DFT results

| Formula | System | Theory | Remark | Result |
|---|---|---|---|---|
| amorphous HfO<sub>2</sub> with 6.7 OH/nm² | reaction HfCl4 → HfCl3* + Cl* at a full inhibitor layer of 1,2-ethanedithiol (bound by ethanedithiol + OH* → C2H5S2* + H2O; 3.3 per nm²), less one molecule per cell,, 1.19 nm² cell, gas at 10 Pa | transition-state theory on rev-vdW-DF2//r²SCAN+rVV10 | not checked against measurements; from a constrained structure, not a true saddle; one patch of a glass that a learned potential made; the inhibitors move aside, over an unknown barrier; the product can fall back, so it assumes a further step that takes 1 s; the top may be a constrained point on the way into the layer; with estimated vibrations | log10 of the net rate per site in s⁻¹, ignoring competing reactions (150 °C) -3.1; log10 of the net rate per site in s⁻¹, ignoring competing reactions (250 °C) -5.0; log10 of the net rate per site in s⁻¹, ignoring competing reactions (350 °C) -6.4 |
| bare ruthenium(0001) | HfCl4 adsorbed on a full inhibitor layer of acetone (bound by acetone → C3H5O* + ½ H2; 4.4 per nm²), 1.57 nm² cell | transition-state theory on optB88-vdW//r²SCAN+rVV10 | not checked against measurements; it binds more strongly between the inhibitors; rates may be too high at low temperature; the inhibitors move aside, over an unknown barrier; with estimated vibrations | Arrhenius activation energy of molecular desorption (250 °C) 0.75 eV; log10 of the rate constant of molecular desorption in s⁻¹ (150 °C) 8.7; log10 of the rate constant of molecular desorption in s⁻¹ (250 °C) 10.4; log10 of the rate constant of molecular desorption in s⁻¹ (350 °C) 11.5 |
| clean (100) surface of TiN | reaction RuCpEt(CO)2 → Ru(C5H5)Et(CO)* + CO* (RuCpEt(CO)2 = dicarbonyl(cyclopentadienyl)(ethyl)ruthenium) at a full inhibitor layer of acetic acid (bound by AcOH → C2H3O2* + ½ H2; 5.6 per nm²), less one molecule per cell,, 1.78 nm² cell | r²SCAN+rVV10 | - | Bader charge of the reacting Ti atom at the transition state 1.83 e; Bader charge of the reacting Ru atom at the transition state 0.82 e; Bader charge of the reacting C atom at the transition state 0.90 e |
| bare tungsten(110) | reaction Hf(NMe2)4 → Hf(NMe2)3* + NMe2* (Hf(NMe2)4 = tetrakis(dimethylamido)hafnium) at a full inhibitor layer of aniline (bound by aniline → C6H6N* + ½ H2; 2.7 per nm²), less one molecule per cell,, 1.48 nm² cell, gas at 10 Pa | transition-state theory on r²SCAN+rVV10 | not checked against measurements; from a constrained structure, not a true saddle; with estimated vibrations | log10 of the prefactor of the reaction from the adsorbed state in s⁻¹ (250 °C) 8.2; log10 of the rate constant of the reaction from the adsorbed state in s⁻¹ (250 °C) -3.6 |
| amorphous SiO2 with 4.1 OH per nm² | reaction O-H* + Ru(EtCp)(NC4H4) → O-Ru(EtCp)* + pyrrole (Ru(EtCp)(NC4H4) = (ethylcyclopentadienyl)(pyrrolyl)ruthenium) at a full inhibitor layer of (dimethylamino)trimethylsilane (bound by SiMe3(NMe2) + H* → SiC3H9* + C2H7N; 2.8 per nm²), less one molecule per cell,, 1.45 nm² cell, gas at 10 Pa | transition-state theory on optB88-vdW//r²SCAN+rVV10 | not checked against measurements; from a constrained structure, not a true saddle; one patch of a glass that a learned potential made; the slab has a lower form; the top may be a constrained point on the way into the layer; with estimated vibrations | log10 of the net rate per site in s⁻¹, ignoring competing reactions (150 °C) -5.7; log10 of the net rate per site in s⁻¹, ignoring competing reactions (250 °C) -4.0; log10 of the net rate per site in s⁻¹, ignoring competing reactions (350 °C) -3.2 |
| amorphous Al<sub>2</sub>O<sub>3</sub> with 7.2 OH/nm² | reaction O-H* + Si(nPr)Cl3 → O-Si(nPr)Cl2* + HCl (Si(nPr)Cl3 = trichloro(propyl)silane), 1.11 nm² cell | HSE06-D3(BJ)//r²SCAN+rVV10 | r2SCAN+rVV10 missed its lab check on barriers; a lower path may exist; an adduct forms first, over the path's highest saddle; one patch of a glass that a learned potential made; other bonds change too; the slab has a lower form | transition-state energy (relative to the separated reactants, after an earlier step) -0.90 eV |
| bare copper(111) | reaction [C6H5O]* + HfCl4 → Cl* + [C6H5O]HfCl3 at a full inhibitor layer of phenol (bound by phenol → C6H5O* + ½ H2; 4.7 per nm²), less one molecule per cell,, 1.48 nm² cell, gas at 10 Pa | transition-state theory on rev-vdW-DF2//r²SCAN+rVV10 | not checked against measurements; no saddle was found; the products lie above the transition state; with estimated vibrations | log10 of the reaction probability per collision (250 °C) 0.0 |
| Si(100)-(2×1), with one H on each dimer atom, carrying the product of Si-H* + Ru(cymene)(chd) → Si-Ru(cymene)(chd·H)* | reaction Ru(cymene)(chd·H)* + H2 → RuH(cymene)* + chd·H2, 1.18 nm² cell, gas at 10 Pa | transition-state theory on optB88-vdW//r²SCAN+rVV10 | not checked against measurements; a lower path may exist; the precursor's own reaction is doubtful; the saddle may be that of another motion | log10 of the net rate per site in s⁻¹, ignoring competing reactions (150 °C) -5.9; log10 of the net rate per site in s⁻¹, ignoring competing reactions (250 °C) -3.8; log10 of the net rate per site in s⁻¹, ignoring competing reactions (350 °C) -2.3; log10 of the net rate per site in s⁻¹, ignoring competing reactions (450 °C) -1.2 |
| bare molybdenum(110) | reaction AlCl3 → AlCl* + Cl* + Cl* at a full inhibitor layer of butanethiol (bound by BuSH → C4H9S* + ½ H2; 5.9 per nm²), 1.54 nm² cell | r²SCAN+rVV10 | not checked against measurements; from a constrained structure, not a true saddle; the inhibitors move aside, over an unknown barrier; the top may be a constrained point on the way into the layer | transition-state energy (relative to the separated reactants) 1.58 eV |
| bare cubic TaN(100), distorted | reaction Hf(NMe2)4 → Hf(NMe2)3* + NMe2* (Hf(NMe2)4 = tetrakis(dimethylamido)hafnium), 1.54 nm² cell | RPBE//r²SCAN+rVV10 | r2SCAN+rVV10 missed its lab check on barriers; a structure isn't fully relaxed; its electronic state is in doubt; the ideal slab's distortion is peculiar to this cell | transition-state energy (relative to the separated reactants) 0.49 eV |